Simulation summary

DFT (r2SCAN) gives Ni2CsF6 in Fd-3m, cubic a largest spin moment on one atom of 1.410 μB.
DFT (PBE) predicts that ReK2Cl6 in Fm-3m, cubic (with the lattice vectors of K2ReBr6) has a largest spin moment on one atom of 2.353 μB.
DFT (PBE) gives HfCrCN in Cm, monoclinic a largest spin moment on one atom of 2.038 μB.
PBE+U predicts that Ni3KF7 in Imma, orthorhombic has a largest spin moment on one atom of 1.850 μB.
DFT (r2SCAN) predicts that Cr2PbTlF9 in C2/c, monoclinic has a largest spin moment on one atom of 2.860 μB.
PBE+U predicts that GaNiF5 in Cmcm, orthorhombic has a largest spin moment on one atom of 1.860 μB.
LAK predicts that LiNbO3-type InFeO3 in R3c (remark: not the ground state) has a largest spin moment on one atom of 4.175 μB.
DFT (PBEsol) predicts that perovskite TiFeO3 in Pnma (remark: not the ground state) has a largest spin moment on one atom of 3.579 μB. In the lab, TiFeO3 (ilmenite, R-3) shows an ordered moment of 4 μB (for Fe).